First-principles data

Na₅HCl₄ (space group I4/mmm)
functional: TASK
reciprocal of the direction-averaged inverse hole effective mass: 3.753 m_0

TaMg₂N₃ (space group C2/m)
functional: r2SCAN+rVV10
reciprocal of the direction-averaged inverse hole effective mass: 0.512 m_0

ZnMgSn₄O₆ (space group Pm)
functional: r²SCAN
reciprocal of the direction-averaged inverse hole effective mass: 0.584 m_0
median photon energy hν for optical transitions: 4.208 eV
mixing energy relative to Sn₂ZnO₃ and Sn₂MgO₃ in the Pmn21 structure: 0.819 meV/atom

Ga₂Sr₃O₆ (space group I4/mmm)
functional: vdW-DF2
reciprocal of the direction-averaged inverse hole effective mass: 1.157 m_0

HfZrS2Se2 (space group C2/m), sheet, 1 layer
functional: optB88-vdW
reciprocal of the direction-averaged inverse hole effective mass: 0.217 m_0

MnTlAsI₆ (space group P312)
functional: r²SCAN
reciprocal of the direction-averaged inverse hole effective mass: 0.698 m_0
maximum local spin moment: 4.418 Bohr magnetons

Sn₂S₃Se (space group P1̄)
functional: r2SCAN+D3(BJ)
remark: doubtful: differences from other cells or methods may come from unequal k-meshes, smearings or other settings
reciprocal of the direction-averaged inverse hole effective mass: 1.754 m_0

MnK₂I₅ (space group I4mm)
functional: vdW-DF
reciprocal of the direction-averaged inverse hole effective mass: 1.041 m_0
maximum local spin moment: 4.016 Bohr magnetons

tin dioxide (space group P3̄m1), ultrathin sheet, 1 layer
functional: r2SCAN+D3(BJ)
remark: doubtful
reciprocal of the direction-averaged inverse hole effective mass: 3.449 m_0

Al2CO (space group I-42d)
functional: LAK
reciprocal of the direction-averaged inverse hole effective mass: 1.364 m_0

ScSbSeTe₂ (space group C2/m)
functional: r2SCAN+D3(BJ)+SOC
reciprocal of the direction-averaged inverse hole effective mass: 0.403 m_0

RbSr2BiO5 (space group Immm)
functional: PBEsol
remark: doubtful
reciprocal of the direction-averaged inverse hole effective mass: 2.480 m_0